First-principles data

crystal & space group & theory & result \\
\hline
Ba$_{2}$Bi$_{2}$K$_{2}$O$_{12}$TeW & #10 & HSE06 & calculated direct band gap 2.07 eV \\
O$_{2}$Pd & #60 & HSE06 & calculated direct band gap 1.93 eV \\
HfO$_{8}$Pb$_{3}$ & #12 & HSE06 & calculated direct band gap 1.71 eV; density ρ 9.51 g/cm³; formation energy ΔE$_{cp}$ relative to the most competing phases 31 meV atom⁻¹ \\
B$_{2}$Ba$_{2}$MgO$_{6}$ & #166 & r2SCAN0 & calculated direct band gap 7.93 eV; density ρ 5.12 g/cm³; formation energy ΔE$_{cp}$ relative to the most competing phases -32 meV atom⁻¹ \\
O$_{4}$SeSi & #12 & HSE06 & calculated direct band gap 5.78 eV \\
B$_{12}$Ge$_{3}$Li$_{2}$ & #131 & HSE06 & calculated direct band gap 1.39 eV \\
Rh2Si3Se3 & R-3 & HSE06 & calculated direct band gap 1.49 eV \\
MgSe$_{2}$Zr & #194 & HSE06 & calculated direct band gap 1.28 eV; calculated E$_{g}$ (with SOC) 0.63 eV; density ρ 5.67 g/cm³; formation energy ΔE$_{cp}$ relative to the most competing phases 86 meV atom⁻¹ \\